{"compound": "PuBa₂NaO₆", "space_group": "P2₁/c", "method": "r²SCAN", "remark": "or more", "maximum directional electron effective mass [m_e]": 50}